Calculated properties

sphalerite-type CdTe, Br at the Te position, charge +1 | r²SCAN (remark: such values missed their lab check, which had only other elements) | Cd 3d binding-energy shift from the defect-free crystal in the initial-state approximation (average of 4 atoms 3.0 Å from the defect center) 0.46 eV | Te 3d binding-energy shift from the defect-free crystal in the initial-state approximation (average of 11 atoms 4.6 Å from the defect center) 0.30 eV